HSE06 hybrid DFT predicts that an O-vacancy defect near the Hf₀.₅Zr₀.₅O₂(100) (orthorhombic)/Al₂O₃ (amorphous) interface (2.9 Å from interface 2 in a-Al₂O₃, coordinated by 3 Al) (remark: one site in one model; one charge is only metastable; the glass itself may hold the carrier; a lower structure may be missing; this method missed its lab check) has a Fermi energy, from the orthorhombic Hf₀.₅Zr₀.₅O₂ VBM, at which charge states +2 and +1 are equally stable of 5.62 eV, a (+2/+1) transition level below the conduction band minimum of orthorhombic Hf₀.₅Zr₀.₅O₂ of -0.05 eV, a (+2/+1) charge transition level above the VBM of amorphous Al₂O₃ of 5.25 eV and an Ec − E(+2/+1), amorphous Al₂O₃ of 0.19 eV.

HISS gives Hf_Si near the o-Hf₀.₅Zr₀.₅O₂(100)/a-SiO₂ interface (1.2 Å from interface 2 in a-SiO₂, coordinated by 4 O) (remark: one site in one model; a metastable level in HSE06; its rebonding leaves an atom further out short of a bond; involves a charge at which the stack's own anions bond to each other; the same calculation in HSE06 missed its lab check) a Fermi energy, from the orthorhombic Hf₀.₅Zr₀.₅O₂ VBM, at which charge states +2 and +1 are equally stable of 2.00 eV.